At the hybrid DFT (HSE06) level, an Y–N defect pair (Y$_{\mathrm{Al}}$–N$_{\mathrm{i}}$) in 2H-AlN (charge 0, spin 1/2, about Cs symmetry, nucleus: N with 4 Al at 1.88 to 1.91 Å, 2.79 Å from the atom with the most spin, mean of 2 alike) shows a principal component of A(¹⁴N) with the smallest absolute value of 4.03 MHz, an intermediate-magnitude principal value of the ¹⁴N hyperfine tensor of 4.08 MHz, a principal ¹⁴N hyperfine coupling constant of largest magnitude of 8.67 MHz and a core contribution to A$_{iso}$(¹⁴N) of -1.34 MHz.

At the hybrid DFT (HSE06) level, a C–H defect pair (C$_{\mathrm{N}}$–H$_{\mathrm{i}}$) in h-BN [P6$_{3}$/mmc, #194] (at the measured lattice, charge -1, spin 1/2, about C3v symmetry, nucleus: N with 3 B at 1.43 to 1.48 Å, 2.3 Å from the atom with the most spin, mean of 3 alike) (remark: this charge is never the stable one) shows a principal component of A(¹⁴N) with the smallest absolute value of 2.70 MHz, an intermediate-magnitude principal value of the ¹⁴N hyperfine tensor of 2.78 MHz, a principal ¹⁴N hyperfine coupling constant of largest magnitude of 5.44 MHz and a core contribution to A$_{iso}$(¹⁴N) of -0.23 MHz.

According to hybrid DFT (HSE06), an Ag interstitial defect (Ag$_{\mathrm{i}}$) in beta-Si$_{3}$N$_{4}$ (charge 0, spin 1/2, about C3h symmetry, nucleus: N with 3 Si at 1.73 to 1.74 Å, 5.98 Å from the atom with the most spin, mean of 6 alike) has a principal component of A(¹⁴N) with the smallest absolute value of 1.09 MHz, an intermediate-magnitude principal value of the ¹⁴N hyperfine tensor of 1.10 MHz, a principal ¹⁴N hyperfine coupling constant of largest magnitude of 1.31 MHz and a core contribution to A$_{iso}$(¹⁴N) of -0.02 MHz.